Simulation summary

diamond (carbon), substitutional Cl dopant (Cl_C), q = -1, S = 2/2, without phonon–carrier scattering, n_def = 1×10²⁰ cm⁻³ / PBEsol (partly with r2SCAN force constants) + T-matrix and Boltzmann transport (remark: the same calculation in r2SCAN missed its lab check on dopants that give free carriers; leaves out scattering by the defect's spin or reorientation; from a small supercell, whose images affect the defect strongly; the force constants are rough) / mean phonon-defect scattering rate from the force-constant change alone (4 THz): 0.66 ns⁻¹ / mean phonon-defect scattering rate from the force-constant change alone (6 THz): 4.0 ns⁻¹ / mean phonon-defect scattering rate from the force-constant change alone (8 THz): 19 ns⁻¹ / mean phonon-defect scattering rate from the force-constant change alone (12 THz): 250 ns⁻¹ / mean phonon-defect scattering rate from the force-constant change alone (16 THz): 170 ns⁻¹ / mean phonon-defect scattering rate from the force-constant change alone (24 THz): 150 ns⁻¹
zinc-blende boron phosphide, As interstitial (Asᵢ), q = -1, n_def = 1 × 10²⁰ cm⁻³, no scattering by free carriers / HSE06 (partly with r2SCAN force constants) + T-matrix and Boltzmann transport (remark: the same calculation in r2SCAN missed its lab check on dopants that give free carriers; from a small supercell, whose images affect the defect strongly) / mean phonon-defect scattering rate from the force-constant change alone (1.5 THz): 0.099 ns⁻¹ / mean phonon-defect scattering rate from the force-constant change alone (2 THz): 0.32 ns⁻¹ / mean phonon-defect scattering rate from the force-constant change alone (3 THz): 1.9 ns⁻¹ / mean phonon-defect scattering rate from the force-constant change alone (4 THz): 8.3 ns⁻¹ / mean phonon-defect scattering rate from the force-constant change alone (6 THz): 110 ns⁻¹ / mean phonon-defect scattering rate from the force-constant change alone (8 THz): 130 ns⁻¹
GaAs (gallium arsenide), Ga-site Fe (Fe_Ga), 1×10^20 uncharged defects per cm³, each with 5 unpaired electrons / r2SCAN + T-matrix and Boltzmann transport (remark: this method missed its lab check; leaves out scattering by the defect's spin or reorientation; the change in the bonds probably reaches beyond the atoms calculated) / mean phonon-defect scattering rate from the force-constant change alone (0.5 THz): 0.015 ns⁻¹ / mean phonon-defect scattering rate from the force-constant change alone (1 THz): 0.28 ns⁻¹ / mean phonon-defect scattering rate from the force-constant change alone (1.5 THz): 1.8 ns⁻¹ / mean phonon-defect scattering rate from the force-constant change alone (2 THz): 8.3 ns⁻¹ / mean phonon-defect scattering rate from the force-constant change alone (3 THz): 17 ns⁻¹ / mean phonon-defect scattering rate from the force-constant change alone (4 THz): 3.0 ns⁻¹
MgO (magnesium oxide), Mg-site Li (Li_Mg), q = -1, n_def = 1 × 10²⁰ cm⁻³, no scattering by free carriers / PBEsol (partly with r2SCAN force constants) + T-matrix and Boltzmann transport (remark: the same calculation in r2SCAN missed its lab check on dopants that give free carriers; the defect's scattering is probably a little low) / mean phonon-defect scattering rate from the force-constant change alone (2 THz): 0.11 ns⁻¹ / mean phonon-defect scattering rate from the force-constant change alone (3 THz): 0.94 ns⁻¹ / mean phonon-defect scattering rate from the force-constant change alone (4 THz): 12 ns⁻¹ / mean phonon-defect scattering rate from the force-constant change alone (6 THz): 53 ns⁻¹ / mean phonon-defect scattering rate from the force-constant change alone (8 THz): 49 ns⁻¹ / mean phonon-defect scattering rate from the force-constant change alone (12 THz): 94 ns⁻¹
wurtzite ZnO (P63mc), P on O's site, charge -1, no free-carrier scattering, 1e20 defects/cm³ / HSE06 (partly with r2SCAN force constants) + T-matrix and Boltzmann transport (remark: the same calculation in r2SCAN missed its lab check on dopants that give free carriers; the defect's scattering is probably a little low; the change in the bonds probably reaches beyond the atoms calculated) / mean phonon-defect scattering rate from the force-constant change alone (1.5 THz): 3.1 ns⁻¹ / mean phonon-defect scattering rate from the force-constant change alone (2 THz): 15 ns⁻¹ / mean phonon-defect scattering rate from the force-constant change alone (3 THz): 55 ns⁻¹ / mean phonon-defect scattering rate from the force-constant change alone (4 THz): 49 ns⁻¹
InP (indium phosphide), In-site Sn (Sn_In), q = +1, n_def = 1 × 10²⁰ cm⁻³, no scattering by free carriers / PBEsol (partly with r2SCAN force constants) + T-matrix and Boltzmann transport (remark: the same calculation in r2SCAN missed its lab check on dopants that give free carriers; the defect's scattering is probably a little low) / mean phonon-defect scattering rate from the force-constant change alone (0.5 THz): 0.0045 ns⁻¹ / mean phonon-defect scattering rate from the force-constant change alone (1 THz): 0.10 ns⁻¹ / mean phonon-defect scattering rate from the force-constant change alone (1.5 THz): 2.4 ns⁻¹ / mean phonon-defect scattering rate from the force-constant change alone (2 THz): 19 ns⁻¹ / mean phonon-defect scattering rate from the force-constant change alone (3 THz): 8.7 ns⁻¹
3C-SiC (F-43m), Ga on Si's site, charge -1, no free-carrier scattering, 1e20 defects/cm³ / HSE06 (partly with r2SCAN force constants) + T-matrix and Boltzmann transport (remark: the same calculation in r2SCAN missed its lab check on dopants that give free carriers; the defect's scattering is probably a little low) / mean phonon-defect scattering rate from the force-constant change alone (2 THz): 0.0095 ns⁻¹ / mean phonon-defect scattering rate from the force-constant change alone (3 THz): 0.049 ns⁻¹ / mean phonon-defect scattering rate from the force-constant change alone (4 THz): 0.19 ns⁻¹ / mean phonon-defect scattering rate from the force-constant change alone (6 THz): 2.5 ns⁻¹ / mean phonon-defect scattering rate from the force-constant change alone (8 THz): 25 ns⁻¹ / mean phonon-defect scattering rate from the force-constant change alone (12 THz): 29 ns⁻¹
beta-Ga2O3 (C2/m), Mg on Ga's site, octahedral Ga site, charge -1, no free-carrier scattering, 1e20 defects/cm³ / PBEsol (partly with r2SCAN force constants) + T-matrix and Boltzmann transport (remark: the same calculation in r2SCAN missed its lab check on dopants that give free carriers; the defect's scattering is probably a little low) / mean phonon-defect scattering rate from the force-constant change alone (1.5 THz): 0.19 ns⁻¹ / mean phonon-defect scattering rate from the force-constant change alone (2 THz): 0.84 ns⁻¹ / mean phonon-defect scattering rate from the force-constant change alone (3 THz): 4.4 ns⁻¹ / mean phonon-defect scattering rate from the force-constant change alone (4 THz): 10 ns⁻¹ / mean phonon-defect scattering rate from the force-constant change alone (6 THz): 15 ns⁻¹
zinc-blende GeSi (F-43m), Bi on Ge's site, ordered model, charge +1, no free-carrier scattering, 1e20 defects/cm³ / PBEsol (partly with r2SCAN force constants) + T-matrix and Boltzmann transport (remark: the same calculation in r2SCAN missed its lab check on dopants that give free carriers; the real, disordered material conducts heat much less well) / mean phonon-defect scattering rate from the force-constant change alone (0.5 THz): 0.0016 ns⁻¹ / mean phonon-defect scattering rate from the force-constant change alone (1 THz): 0.028 ns⁻¹ / mean phonon-defect scattering rate from the force-constant change alone (1.5 THz): 0.21 ns⁻¹ / mean phonon-defect scattering rate from the force-constant change alone (2 THz): 2.1 ns⁻¹ / mean phonon-defect scattering rate from the force-constant change alone (3 THz): 31 ns⁻¹ / mean phonon-defect scattering rate from the force-constant change alone (4 THz): 18 ns⁻¹
AlN (aluminum nitride), Al-site Er (Er_Al), neutral charge state, defect density 1×10²⁰ cm⁻³ / r2SCAN + T-matrix and Boltzmann transport (remark: this method missed its lab check) / mean phonon-defect scattering rate from the force-constant change alone (2 THz): 0.60 ns⁻¹ / mean phonon-defect scattering rate from the force-constant change alone (3 THz): 3.8 ns⁻¹ / mean phonon-defect scattering rate from the force-constant change alone (4 THz): 18 ns⁻¹ / mean phonon-defect scattering rate from the force-constant change alone (6 THz): 180 ns⁻¹ / mean phonon-defect scattering rate from the force-constant change alone (8 THz): 81 ns⁻¹ / mean phonon-defect scattering rate from the force-constant change alone (12 THz): 25 ns⁻¹
GaP (gallium phosphide), Ga-site La (La_Ga), neutral charge state, defect density 1×10²⁰ cm⁻³ / r2SCAN + T-matrix and Boltzmann transport (remark: this method missed its lab check; rough, as an atom is too loosely held to be harmonic) / mean phonon-defect scattering rate from the force-constant change alone (0.5 THz): 0.26 ns⁻¹ / mean phonon-defect scattering rate from the force-constant change alone (1 THz): 14 ns⁻¹ / mean phonon-defect scattering rate from the force-constant change alone (1.5 THz): 160 ns⁻¹ / mean phonon-defect scattering rate from the force-constant change alone (2 THz): 39 ns⁻¹ / mean phonon-defect scattering rate from the force-constant change alone (3 THz): 79 ns⁻¹
ZnInGaO4 (R3m), Ca on Zn's site, ordered model, neutral, 1e20 defects/cm³ / HSE06 (partly with r2SCAN force constants) + T-matrix and Boltzmann transport (remark: the same calculation in r2SCAN missed its lab check; the real, disordered material conducts heat much less well) / mean phonon-defect scattering rate from the force-constant change alone (0.5 THz): 0.020 ns⁻¹ / mean phonon-defect scattering rate from the force-constant change alone (1 THz): 0.28 ns⁻¹ / mean phonon-defect scattering rate from the force-constant change alone (1.5 THz): 2.0 ns⁻¹ / mean phonon-defect scattering rate from the force-constant change alone (2 THz): 6.1 ns⁻¹ / mean phonon-defect scattering rate from the force-constant change alone (3 THz): 38 ns⁻¹ / mean phonon-defect scattering rate from the force-constant change alone (4 THz): 17 ns⁻¹
c-boron nitride, B-site Ti (Ti_B), q = +1, n_def = 1 × 10²⁰ cm⁻³, no scattering by free carriers / PBEsol (partly with r2SCAN force constants) + T-matrix and Boltzmann transport (remark: the same calculation in r2SCAN missed its lab check on dopants that give free carriers; the defect's scattering is probably a little low; from a small supercell, whose images affect the defect strongly) / mean phonon-defect scattering rate from the force-constant change alone (3 THz): 0.68 ns⁻¹ / mean phonon-defect scattering rate from the force-constant change alone (4 THz): 2.4 ns⁻¹ / mean phonon-defect scattering rate from the force-constant change alone (6 THz): 19 ns⁻¹ / mean phonon-defect scattering rate from the force-constant change alone (8 THz): 130 ns⁻¹ / mean phonon-defect scattering rate from the force-constant change alone (12 THz): 210 ns⁻¹ / mean phonon-defect scattering rate from the force-constant change alone (16 THz): 120 ns⁻¹
cubic BAs (F-43m), P on As's site, neutral, 1e20 defects/cm³ / r2SCAN + T-matrix and Boltzmann transport (remark: this method missed its lab check) / mean phonon-defect scattering rate from the force-constant change alone (1.5 THz): 0.0018 ns⁻¹ / mean phonon-defect scattering rate from the force-constant change alone (2 THz): 0.0068 ns⁻¹ / mean phonon-defect scattering rate from the force-constant change alone (3 THz): 0.060 ns⁻¹ / mean phonon-defect scattering rate from the force-constant change alone (4 THz): 0.46 ns⁻¹ / mean phonon-defect scattering rate from the force-constant change alone (6 THz): 3.4 ns⁻¹ / mean phonon-defect scattering rate from the force-constant change alone (8 THz): 1.5 ns⁻¹
zinc-blende AlAs (F-43m), Sb on Al's site, neutral, 1e20 defects/cm³ / r2SCAN + T-matrix and Boltzmann transport (remark: this method missed its lab check) / mean phonon-defect scattering rate from the force-constant change alone (0.5 THz): 0.27 ns⁻¹ / mean phonon-defect scattering rate from the force-constant change alone (1 THz): 7.6 ns⁻¹ / mean phonon-defect scattering rate from the force-constant change alone (1.5 THz): 240 ns⁻¹ / mean phonon-defect scattering rate from the force-constant change alone (2 THz): 130 ns⁻¹ / mean phonon-defect scattering rate from the force-constant change alone (3 THz): 72 ns⁻¹ / mean phonon-defect scattering rate from the force-constant change alone (4 THz): 56 ns⁻¹
GaN (gallium nitride), Ga-site Er (Er_Ga), neutral charge state, defect density 1×10²⁰ cm⁻³ / PBEsol (partly with r2SCAN force constants) + T-matrix and Boltzmann transport (remark: the same calculation in r2SCAN missed its lab check; from a small supercell, whose images affect the defect strongly) / mean phonon-defect scattering rate from the force-constant change alone (1 THz): 0.16 ns⁻¹ / mean phonon-defect scattering rate from the force-constant change alone (1.5 THz): 0.89 ns⁻¹ / mean phonon-defect scattering rate from the force-constant change alone (2 THz): 3.4 ns⁻¹ / mean phonon-defect scattering rate from the force-constant change alone (3 THz): 39 ns⁻¹ / mean phonon-defect scattering rate from the force-constant change alone (4 THz): 68 ns⁻¹ / mean phonon-defect scattering rate from the force-constant change alone (6 THz): 16 ns⁻¹
AlSb (F-43m), P on Sb's site, neutral, 1e20 defects/cm³ / PBEsol (partly with r2SCAN force constants) + T-matrix and Boltzmann transport (remark: the same calculation in r2SCAN missed its lab check) / mean phonon-defect scattering rate from the force-constant change alone (0.5 THz): 0.0078 ns⁻¹ / mean phonon-defect scattering rate from the force-constant change alone (1 THz): 0.22 ns⁻¹ / mean phonon-defect scattering rate from the force-constant change alone (1.5 THz): 4.8 ns⁻¹ / mean phonon-defect scattering rate from the force-constant change alone (2 THz): 34 ns⁻¹ / mean phonon-defect scattering rate from the force-constant change alone (3 THz): 44 ns⁻¹
baddeleyite-type hafnium oxide, Hf-site Li (Li_Hf), q = -3, n_def = 1 × 10²⁰ cm⁻³, no scattering by free carriers / HSE06 (partly with r2SCAN force constants) + T-matrix and Boltzmann transport (remark: the same calculation in r2SCAN missed its lab check on dopants that give free carriers; the defect's scattering is probably a little low; the host's anharmonic force constants fit less well than usual; rough, as an atom is too loosely held to be harmonic) / mean phonon-defect scattering rate from the force-constant change alone (1.5 THz): 48 ns⁻¹ / mean phonon-defect scattering rate from the force-constant change alone (2 THz): 68 ns⁻¹ / mean phonon-defect scattering rate from the force-constant change alone (3 THz): 87 ns⁻¹ / mean phonon-defect scattering rate from the force-constant change alone (4 THz): 86 ns⁻¹ / mean phonon-defect scattering rate from the force-constant change alone (6 THz): 110 ns⁻¹ / mean phonon-defect scattering rate from the force-constant change alone (8 THz): 110 ns⁻¹
diamond-cubic Ge (Fd-3m), interstitial Zn, neutral, 1e20 defects/cm³ / HSE06 (partly with r2SCAN force constants) + T-matrix and Boltzmann transport (remark: the same calculation in r2SCAN missed its lab check; from a small supercell, whose images affect the defect strongly) / mean phonon-defect scattering rate from the force-constant change alone (0.5 THz): 0.032 ns⁻¹ / mean phonon-defect scattering rate from the force-constant change alone (1 THz): 0.51 ns⁻¹ / mean phonon-defect scattering rate from the force-constant change alone (1.5 THz): 4.3 ns⁻¹ / mean phonon-defect scattering rate from the force-constant change alone (2 THz): 62 ns⁻¹ / mean phonon-defect scattering rate from the force-constant change alone (3 THz): 33 ns⁻¹ / mean phonon-defect scattering rate from the force-constant change alone (4 THz): 28 ns⁻¹
beta-Si3N4 (P63/m), C on N's site, 2c (on the threefold axis) N site, neutral, 1 unpaired electron, 1e20 defects/cm³ / r2SCAN + T-matrix and Boltzmann transport (remark: this method missed its lab check; leaves out scattering by the defect's spin or reorientation; this method makes the pure crystal's conductivity far too high) / mean phonon-defect scattering rate from the force-constant change alone (2 THz): 0.095 ns⁻¹ / mean phonon-defect scattering rate from the force-constant change alone (3 THz): 1.0 ns⁻¹ / mean phonon-defect scattering rate from the force-constant change alone (4 THz): 1.6 ns⁻¹ / mean phonon-defect scattering rate from the force-constant change alone (6 THz): 23 ns⁻¹ / mean phonon-defect scattering rate from the force-constant change alone (8 THz): 29 ns⁻¹ / mean phonon-defect scattering rate from the force-constant change alone (12 THz): 17 ns⁻¹
wurtzite BeO (P63mc), interstitial Li, charge +1, no free-carrier scattering, 1e20 defects/cm³ / PBEsol (partly with r2SCAN force constants) + T-matrix and Boltzmann transport (remark: the same calculation in r2SCAN missed its lab check on dopants that give free carriers; the defect's scattering is probably a little low) / mean phonon-defect scattering rate from the force-constant change alone (3 THz): 0.092 ns⁻¹ / mean phonon-defect scattering rate from the force-constant change alone (4 THz): 0.32 ns⁻¹ / mean phonon-defect scattering rate from the force-constant change alone (6 THz): 1.7 ns⁻¹ / mean phonon-defect scattering rate from the force-constant change alone (8 THz): 5.8 ns⁻¹ / mean phonon-defect scattering rate from the force-constant change alone (12 THz): 51 ns⁻¹ / mean phonon-defect scattering rate from the force-constant change alone (16 THz): 87 ns⁻¹
Si (silicon), substitutional Fe dopant (Fe_Si), q = -1, 1 unpaired spin, defect density 1e20 cm⁻³, without phonon-carrier scattering / PBEsol (partly with r2SCAN force constants) + T-matrix and Boltzmann transport (remark: the same calculation in r2SCAN missed its lab check on dopants that give free carriers; leaves out scattering by the defect's spin or reorientation; rough, as its electronic state depends on the k-points) / mean phonon-defect scattering rate from the force-constant change alone (1 THz): 10 ns⁻¹ / mean phonon-defect scattering rate from the force-constant change alone (1.5 THz): 410 ns⁻¹ / mean phonon-defect scattering rate from the force-constant change alone (2 THz): 240 ns⁻¹ / mean phonon-defect scattering rate from the force-constant change alone (3 THz): 67 ns⁻¹ / mean phonon-defect scattering rate from the force-constant change alone (4 THz): 94 ns⁻¹ / mean phonon-defect scattering rate from the force-constant change alone (6 THz): 91 ns⁻¹